Simulation summary

r2SCAN+rVV10 gives a shorted capacitor of wurtzite Al0.67Sc0.33N (0001) between Al(111) electrodes (8 cation planes thick, ordered alloy with zigzag chains of the rarer cation, fcc Al strained to fit the film, abrupt single-domain model, polarized from bottom to top, with one N vacancy in the layer of cation plane 4 from the bottom, one per 55 Å², neutral cell) (remark: not checked against measurements; an electrode reconstructed) a vacancy formation energy E_f (N2 reference at 0 K, no correction) of 4.96 eV, a number of electrons donated by the defect to the bottom electrode's own atoms (Bader analysis) of 0.31 and a Bader electron transfer from the defect to the top electrode atoms of 0.08.